Simulation summary

Task: estimate the AM05 result for Na3LiBr3Cl [R3m] (remark: doubtful: it includes the strain energy of another functional's geometry).
Answer: energy of mixing ΔE_mix (reference states: Na3LiBr4 and Na3LiCl4, both in space group P-43m) 1.902 meV atom⁻¹

Q: What does AM05 give for rhombohedral ordered Na0.75Li0.25Br0.25Cl0.75 [R3m] (remark: doubtful: it includes the strain energy of another functional's geometry)?
A: The energy of mixing ΔE_mix (reference states: Na3LiBr4 and Na3LiCl4, both in space group P-43m) is 2.426 meV atom⁻¹.